Calculated properties

Crystal & Symmetry & Method & Remark & E(lowest non-FM order) − E(FM) [meV per magnetic atom] \\
\hline
Ti2O3 (dititanium trioxide) & C2/m, #12 & r2SCAN+U & - & -43 \\
Cu2MnHfS4 & Pmn21 & r2SCAN+rVV10 & - & -148.8 \\
Ga2RuO6 & P42/mnm & DFT (r2SCAN) & the magnetic order is undecided & 1.1 \\
Co2Sc2Se5 & Cm, #8 & r2SCAN+rVV10 & - & -178 \\
La2MnIrN4 & P4/mmm, #123 & DFT (r2SCAN) & - & -210.8 \\
Nb3Mn3ZnSi2 & P-6 & DFT (r2SCAN) & - & 47 \\
BaIr2O5 & P-1, #2 & DFT (r2SCAN) & - & -9 \\
CuO (copper monoxide) & C2/c, #15 & r2SCAN+U+rVV10 & - & -70 \\
Mn2TcO6 & P-31m & DFT (r2SCAN) & - & -88 \\
FeMoO3 & P-1, #2 & r2SCAN+U & the magnetic order is undecided & -72 \\
Mn6CN2 & I41/amd & r2SCAN+rVV10 & - & -129 \\
Hf3V2C2 & I4/mmm & DFT (r2SCAN) & - & -270 \\
YNbPd2Se5 & Pmm2, #25 & r2SCAN+rVV10 & - & -5 \\
NH4CrCl3 & Cc & r2SCAN+rVV10 & - & -24 \\
GeV2S5 & P-4m2, #115 & r2SCAN+rVV10 & - & -18 \\
MgHfMn2 & P1, #1 & DFT (r2SCAN) & - & -171 \\
Sr2AlRuO6 & Fm-3m, #225 & DFT (r2SCAN) & - & -82.1 \\
LuCr2Mo5O12 & R3, #146 & r2SCAN+U & - & -157 \\
LiMnCoSb & F-43m & DFT (r2SCAN) & - & 131 \\
FeHf2ZrN5 & C2/m & DFT (r2SCAN) & - & -485 \\
La2AlCr2N5 & Cmcm, #63 & DFT (r2SCAN) & - & 7 \\
AgMoPO4F2 & I-4, #82 & r2SCAN+rVV10 & - & -3.6 \\
Fe3CrO6 & Cm, #8 & r2SCAN+U & - & -190 \\
CdMn3Ti2O8 & Imm2, #44 & r2SCAN+U & - & -30 \\